amorphous SiO2 with 4.1 OH/nm², bis(ethylcyclopentadienyl)ruthenium adsorbed on a full inhibitor layer of phenylphosphonic acid (bound by PhPO3H2 + OH* → PC6H6O3* + H2O; 3.4 per nm²), slab cell with a surface area of 1.45 nm²; transition-state theory on optB88-vdW//r2SCAN+rVV10 (remark: not checked against measurements; one patch of a glass that a learned potential made; the slab has a lower form; with estimated vibrations); Arrhenius Ea for molecular desorption at 250 °C: 0.76 eV; decadic logarithm of the molecular desorption rate constant in s⁻¹ at 150 °C: 9.1; decadic logarithm of the molecular desorption rate constant in s⁻¹ at 250 °C: 10.9; decadic logarithm of the molecular desorption rate constant in s⁻¹ at 350 °C: 12.1